The reaction H2S(g) → S(surface) + H2(g) on clean Cu(111) surface after uptake of 13.7 S atoms/nm² (0.66 nm² supercell) was studied in r2SCAN+rVV10 (remark: this method missed its lab check; a rebuilt layer, which a real surface needn't reach), where its mean ΔE_rxn from zero up to this coverage equals -0.82 eV. The reaction OH(surface) + HCl(g) → Cl(surface) + H2O(g) on Si(100)-(2×1) with one OH and one H on each dimer, all OH on the same side of the dimer row, after replacing 0.8 OH per nm² by Cl (1.18 nm² supercell) was studied in rev-vdW-DF2//r2SCAN+rVV10 (remark: r2SCAN+rVV10 missed its lab check on metals), where its mean ΔE_rxn from zero up to this coverage equals -0.21 eV. Within rev-vdW-DF2//r2SCAN+rVV10, the reaction N(surface) + 3 HF(g) → 3 F(surface) + NH3(g) on restructured bare (0001)-oriented beta-Si3N4 surface after exchanging 4.0 × 10¹⁴ N atoms/cm² for 3 F apiece (1.50 nm² supercell) (remark: not checked against measurements; a rebuilt layer, which a real surface needn't reach; its edge-sharing tetrahedra may be unusually reactive) is found to have a mean ΔE_rxn from zero up to this coverage of -6.07 eV and a mean energy change of the reaction on going from 2.7 nm⁻² to this coverage of -4.45 eV. Within RPBE//r2SCAN+rVV10, the reaction HF(g) → HF(surface, split or whole) on rearranged m-HfO2(001) slab with HF adsorbed on the bare surface at an areal density of 2.8 nm⁻² (1.05 nm² supercell) (remark: not checked against measurements; a rebuilt layer, which a real surface needn't reach) is found to have a mean ΔE_rxn from zero up to this coverage of -1.69 eV and a mean energy change of the reaction on going from 0.9 nm⁻² to this coverage of -1.41 eV. Within rev-vdW-DF2//r2SCAN+rVV10, the reaction H(g) → H(surface) on initially bare Al(111), after adsorbing 21.8 H per nm² (0.83 nm² cell) (remark: r2SCAN+rVV10 missed its lab check; a rebuilt layer, which a real surface needn't reach) is found to have a mean ΔE_rxn from zero up to this coverage of -2.37 eV.